{"formula": "hydroxylated (001) surface of monoclinic ZrO2 with 7.5 bridging OH groups per nm²", "case": "surface O atom (bonded to 2 Zr, and to Hf of the adsorbate; 0.7 Å below the adsorbate-free surface's top heavy atom) beside the adsorbed product of the step O-Hf(NEtMe)3* + H2O → O-Hf(NEtMe)2(OH)* + HNEtMe (earlier: Hf(NEtMe)4 binds at O-H and loses NEtMe as HNEtMe), coverage = 0.93/nm2", "xc": "r²SCAN+rVV10", "remark": "the product may have lower forms", "shortest O-Zr bond distance [angstrom]": 2.04, "longest O-Zr bond distance [angstrom]": 2.16, "substrate–adsorbate bond distance d(O–Hf) [angstrom]": 2.17}